Simulation summary

Task: estimate the PBEsol on HSE06 geometries result for S at the O position in monoclinic hafnium oxide (P2_1/c) (charge -1, spin 1/2, on the O site with 3 Hf at a mean 2.08 Å, about C1 symmetry, nucleus: Hf with 7 O at 2.05 to 2.24 Å, 3.49 Å from the atom with the most spin) (remark: hardly checked against measurements for such a metal; the orbital term is left out, and may be large; the isotropic part lacks core polarization).
Answer: isotropic ¹⁷⁷Hf hyperfine coupling a 4.44 MHz and axial ¹⁷⁷Hf hyperfine coupling b (A∥ = a + 2b) -0.47 MHz